Calculated properties

freestanding (110)-oriented monoclinic HfO$_2$ (P21/c) thin film with a thickness of 8 cation layers, 38 Å² surface cell, 3 HF added to each of the top and bottom faces | one-shot HSE06 on r2SCAN+rVV10 orbitals and geometries (remark: not checked against measurements; sensitive to the arrangement of H) | ionisation energy minus that of the adsorbate-free film (taken from the bulk valence band edge, mean of both sides) 1.83 eV
Pca2_1 ZrO$_2$ (101) slab in vacuum (4 cation layers), polar c axis, 37 Å² surface cell with 3 H$_2$O adsorbed per face and 1 H⁺ moved from the P+ face to the P− face | one-shot HSE06 on r2SCAN+rVV10 orbitals and geometries (remark: not checked against measurements; sensitive to the arrangement of H) | ionisation energy minus that of the adsorbate-free film (taken from the bulk valence band edge, mean of both sides) -0.60 eV
Pca2_1 Hf$_{0.5}$Zr$_{0.5}$O$_2$ (101) slab in vacuum (8 cation layers), polar along c, Hf and Zr ordered in alternate layers, positive face with 4 adsorbed H$_2$O minus 1 H⁺, negative face with 4 adsorbed H$_2$O plus 1 H⁺, all per 37 Å² | one-shot HSE06 on r2SCAN+rVV10 orbitals and geometries (remark: not checked against measurements; some molecules are loosely bound and turn easily; sensitive to the arrangement of H) | ionisation energy minus that of the adsorbate-free film (taken from the bulk valence band edge, mean of both sides) -1.04 eV